Simulation summary

PET-OMat-S (machine-learned potential) predicts that a neutral Al-on-vanadium antisite defect (Al(V)) (next to 6 Al, 4 Cr and 4 V) in rhombohedral Al2Cr2V3 [R-3m, no. 166] (28-atom supercell, elemental reference states) has a defect formation enthalpy ΔHf of -0.02 eV.

DFT (r2SCAN) gives tetragonal Sn4CdTe5 [I4/mmm, no. 139] a DOS near EF (about ±0.4 eV) of 0.115 states/eV per atom.

DFT (LDA) gives a neutral Sn-on-Sb antisite defect (Sn(Sb)) in tetragonal SnCu2Au2Sb [I4mm, no. 107] (30-site supercell) a DOS near EF (about ±0.4 eV) of 0.329 states/eV per atom.

B1WC gives trigonal Al7GaP8 [P3m1, no. 156] a calculated widest band gap in the vicinity of the Fermi level of 2.573 eV and a calculated energy separation between the highest filled and lowest empty states of 2.573 eV.

optB88-vdW gives a (001) slab of orthorhombic FeTiP [Pnma, no. 62] (film thickness 13.4 Å) (remark: doubtful: it includes the strain energy of another functional's geometry) a surface energy γ of 2.83 J m⁻².

hybrid DFT (HSE06) gives a (001) slab of pyroxene ZnCaGe2O6 (film thickness 5.2 Å) a ⟨dNN⟩ of 1.798 angstrom, a film thickness measured between the outermost atomic centers of 4.704 angstrom and a smallest interatomic separation of 1.690 angstrom.

PBEsol+SOC gives Mo at the Pt position (Mo(Pt)) (site 3 of 3) in tetragonal PtS (platinous sulfide) [P42/m, no. 84] (substituted fraction x = 1/16) (remark: doubtful: the moment doesn't fit the electron count, so bands are partly filled on this k-mesh) a cell spin magnetic moment of 3.875 μB, a largest local spin magnetic moment μ_spin of 2.550 μB and a maximum magnitude of the site-projected orbital moment of 0.036 μB.

DFT-PBEsol gives a (10-10) slab of trigonal Zn2AgAu2Sr [P-3m1, no. 164] (film thickness 7.7 Å) a surface energy γ of 1.12 J m⁻².

DFT (r2SCAN) predicts that a neutral H interstitial in Hf4AlC3 [P63/mmc] (48-atom cell, from the pure elements) has a defect formation enthalpy ΔHf of -0.40 eV.

DFT (LDA) predicts that Ta at the In position (Ta(In)) in chalcopyrite copper indium ditelluride (substituted fraction x = 1/8) has a calculated energy separation between the highest filled and lowest empty states of 0.000 eV.

hybrid DFT (HSE06) predicts that a (110) slab of tetragonal GaRh2V [P4/mmm, no. 123] (film thickness 5.9 Å) has a DOS near EF (about ±0.2 eV) of 0.589 states/eV per atom.

DFT (r2SCAN) gives the (110) surface of Cu2HgGeSe2Te2 [Fmm2] (8.9 Å film) a ⟨dNN⟩ of 2.452 angstrom, a film thickness measured between the outermost atomic centers of 8.526 angstrom and a smallest interatomic separation of 2.319 angstrom.

vdW-DF3-opt1 predicts that Cl at the C position (Cl(C)) in tetragonal Zn2Ru2YC [P4/mmm, no. 123] (substituted fraction x = 1/4) has a DOS near EF (about ±0.4 eV) of 0.451 states/eV per atom.

hybrid DFT (HSE06) gives a neutral Te-on-Se antisite (site 1 of 3) in CdZn6Se3Te4 [R3m] (42-atom cell, from the pure elements) a defect formation enthalpy ΔHf of 0.39 eV.

rev-vdW-DF2 predicts that a nanosheet of monoclinic Zr2HfS3Se3 [Cm, no. 8] (N = 2 layers) (remark: doubtful) has a valence band maximum below the vacuum level of 5.90 eV.

DFT-PBEsol gives the (110) surface of EuHg [Pm-3m] (5.4 Å film) a total magnetic moment per atom of 3.62 Bohr magnetons per atom.